Formula	Space group	Case	Functional	Result	measured
MgAl$_{12}$	R$\bar{3}$	slab: large	DFT-r2SCAN	adsorption energy of F by r2SCAN -1.76 eV	-
GaTi$_4$Ge$_2$AsO$_{16}$	Pmma	-	DFT-r2SCAN	shear modulus 121 GPa; Young's modulus 307 GPa	-
La$_6$PtBr$_{10}$	P$\bar{1}$	-	r2SCAN+rVV10	magnetic moment 0.00 μB/atom	-
Hf3NiPt2	C2/c	neutral Ni vacancy, Ni-rich	DFT-r2SCAN	formation energy 2.00 eV	-
CsAlO$_2$	Fd$\bar{3}$m	-	DFT-r2SCAN	formation energy -2.77 eV/atom	-
CuP$_{15}$	P2$_1$/c	-	HSEsol	formation energy -0.04 eV/atom	-
Au$_2$In$_3$Sn	Pn$\bar{3}$m	H at an interstitial site (H$_\text{i}$)	DFT-r2SCAN	binding energy of one added H atom -1.00 eV; volume that one added H atom takes up 11.4 Å³; change of the cell's net moment with one H atom added 0.00 μB	-
rock-salt LaS	Fm$\bar{3}$m	-	r2SCAN+rVV10	density 5.63 g/cm³; cohesive energy 6.12 eV/atom; states at Fermi level 0.574 per eV per atom	density = 5.61 g/cm³ (x-ray), cohesive energy = 281 kcal/mol (298 K)
DyCuO2	P63/mmc	(10-11) surface	DFT-r2SCAN	surface energy 1.18 J/m2	-
(0001) Zr$_3$Ta$_2$BeGa$_3$ surface	P6$_3$/mcm	-	DFT-PBEsol	surface energy 2.31 J/m2	-
(111) Cs$_2$LiAlAs$_2$ surface	Pmmn	-	r2SCAN+rVV10	surface energy 0.36 J/m2	-
Zr$_4$Mn$_3$Fe$_3$Ni$_2$	C2/m	-	DFT-r2SCAN	shear modulus 82 GPa; Young's modulus 203 GPa	-